DFT results

compound; space group; functional; EFG Vzz (Au) [×10²¹ V/m²]; ηQ(Au); absolute value of eQV_zz/h at the gold nucleus [MHz]; highest Au NQR frequency [MHz]
FePt4Au; P4/mmm; r²SCAN; -1.70; 0.00; 22.5; 11.3